DFT results

formula & space group & system & method & remark & result \\
\hline
beta-Ge3N4 & P63/m & neutral Ge vacancy, 28-atom cell & DFT (PBE) & - & net spin moment of the cell 4 μB; largest spin moment on one atom 0.698 μB \\
AlGaZnO$_{4}$ & Imma, orthorhombic & Sb-for-Zn substitution (Sb$_\text{Zn}$), 1 in 4 & DFT (PBEsol) & doubtful & net spin moment of the cell 0.466 μB; largest spin moment on one atom 0.044 μB \\
delafossite CuInO2 & R-3m & neutral In vacancy, 28-atom cell & DFT (PBEsol) & - & net spin moment of the cell 3 μB; largest spin moment on one atom 0.260 μB \\
Mg2GeSiO6 & R3 & neutral Mg-on-Ge antisite, 40-atom cell & DFT (PBE) & - & net spin moment of the cell 2 μB; largest spin moment on one atom 0.150 μB \\
GeSi3 & P3m1 & In substituting for Si (site 8 of 12), 1 in 48 & DFT-LDA & doubtful: the moment doesn't fit the electron count, so bands are partly filled on this k-mesh & net spin moment of the cell 0.505 μB; largest spin moment on one atom 0.031 μB \\
ordered W$_{0.5}$Mo$_{0.5}$Se$_{1.5}$Te$_{0.5}$ & P3m1, trigonal & Nb-for-W substitution (Nb$_\text{W}$), 1 in 4 & DFT (PBE) & doubtful: the moment doesn't fit the electron count, so bands are partly filled on this k-mesh & net spin moment of the cell 0.623 μB; largest spin moment on one atom 0.145 μB \\
Rb$_{2}$CaSnCl$_{6}$ & R3, rhombohedral & neutral vacant Rb site (Va$_\text{Rb}$) (site 1 of 2), 30-atom cell & DFT (PBEsol) & - & net spin moment of the cell 1 μB; largest spin moment on one atom 0.299 μB \\
K2MnS2 & Ibam & Ba substituting for K, 25% Ba & DFT (PBE) & - & net spin moment of the cell 9 μB; largest spin moment on one atom 3.795 μB \\
kyanite (Al$_{2}$SiO$_{5}$) & - & neutral vacant Al site (Va$_\text{Al}$) (site 3 of 4), 32-atom cell & DFT (PBE) & - & net spin moment of the cell 3 μB; largest spin moment on one atom 0.425 μB \\
BP & P6$_{3}$/mmc, hexagonal & Si-for-P substitution (Si$_\text{P}$), 1 in 18 & DFT (PBEsol) & doubtful & net spin moment of the cell 0.485 μB; largest spin moment on one atom 0.049 μB \\
YGaN$_{2}$ & P$\bar{4}$m2, tetragonal & Ca-for-Y substitution (Ca$_\text{Y}$), 1 in 8 & DFT (PBEsol) & doubtful & net spin moment of the cell 0.254 μB; largest spin moment on one atom 0.019 μB \\
MgScSe2I & I-4m2 & Ti substituting for Sc, 1 in 5 & DFT (PBEsol) & - & net spin moment of the cell 0.998 μB; largest spin moment on one atom 0.748 μB \\
VSe$_{2}$ & P$\bar{3}$m1, trigonal & Cl-for-Se substitution (Cl$_\text{Se}$), under +1.5% of biaxial strain in the (0001) plane, 1 in 16 & PBE+D3(BJ) & doubtful & net spin moment of the cell 0.423 μB \\
Y$_{3}$Sc$_{2}$AlN$_{6}$ & P3m1, trigonal & neutral vacant Sc site (Va$_\text{Sc}$) (site 2 of 2), 36-atom cell & DFT (PBE) & doubtful: the moment doesn't fit the electron count, so bands are partly filled on this k-mesh & net spin moment of the cell 1.863 μB; largest spin moment on one atom 0.203 μB \\
LaY$_{2}$AlO$_{6}$ & R3, rhombohedral & N-for-O substitution (N$_\text{O}$) (next to 1 Al, 1 La and 2 Y), 8.33% N & r2SCAN meta-GGA & - & net spin moment of the cell 1 μB; largest spin moment on one atom 0.535 μB \\
GaAlO3 & R-3 & Pb substituting for Ga, 1 in 8 & DFT (PBE) & - & net spin moment of the cell 0.928 μB; largest spin moment on one atom 0.225 μB \\
ordered In$_{0.25}$Ga$_{0.75}$Se & P3m1, trigonal & P-for-Se substitution (P$_\text{Se}$) (site 4 of 4), 1 in 16 & LAK & doubtful: the moment doesn't fit the electron count, so bands are partly filled on this k-mesh & net spin moment of the cell 0.556 μB; largest spin moment on one atom 0.070 μB \\
ordered CdS$_{0.6}$Se$_{0.4}$ & R3m, rhombohedral & Cl-for-S substitution (Cl$_\text{S}$) (site 1 of 3), 16.7% Cl & DFT (PBEsol) & doubtful & net spin moment of the cell 0.167 μB; largest spin moment on one atom 0.038 μB \\
ordered TiPtSi$_{0.5}$Ge$_{0.5}$ & P$\bar{4}$m2, tetragonal & Co-for-Pt substitution (Co$_\text{Pt}$), 1 in 8 & r2SCAN meta-GGA & doubtful: the moment doesn't fit the electron count, so bands are partly filled on this k-mesh & net spin moment of the cell 0.756 μB; largest spin moment on one atom 0.102 μB \\
Ti$_{3}$VO$_{8}$ & P1, triclinic & neutral native vanadium interstitial, 36-atom cell & DFT (PBEsol) & - & net spin moment of the cell 7.964 μB \\
Sn$_{3}$S$_{5}$Se & P3m1, trigonal & As-for-S substitution (As$_\text{S}$) (site 5 of 5), 1 in 20 & DFT-LDA & - & net spin moment of the cell 0.944 μB; largest spin moment on one atom 0.162 μB \\
Sb2Te3 & - & Br substituting for Te (6-fold site) in a sheet, 8.33% Br & PW91 & doubtful: the moment doesn't fit the electron count, so bands are partly filled on this k-mesh & net spin moment of the cell 0.519 μB; largest spin moment on one atom 0.021 μB \\
GeSi$_{2}$N$_{4}$ & Pm, monoclinic & neutral vacant Ge site (Va$_\text{Ge}$) (site 1 of 2), 28-atom cell & mBJ & doubtful & net spin moment of the cell 4 μB \\
IrCo$_{2}$Ni$_{3}$Al$_{6}$ & Fmmm, orthorhombic & Cu-for-Ni substitution (Cu$_\text{Ni}$) (8-fold site), 1 in 6 & revTPSS & doubtful & net spin moment of the cell 2.888 μB; largest spin moment on one atom 0.697 μB \\